First-principles data

compound	system	method	remark	average effective coordination number of Mg	average Mg–ligand distance in the first coordination shell [Å]	average q_Bader(Mg) [e]	distance from the O vacancy to the nearest Mg atom [Å]	average change in host bond vectors far from the dopant sites [Å]
a free-standing (101) film of 6 cation layers cut from tetragonal (P42/nmc) HfO2	indexed on a 3.6 × 3.6 × 5.2 Å cell, bare, doped with 1 Mg for Hf and 1 O vacancy per 45 Å² cell, dopants in the second cation layer	r2SCAN+rVV10	not checked against measurements; the doped film is only metastable	5.9	2.126	1.71	2.26	0.03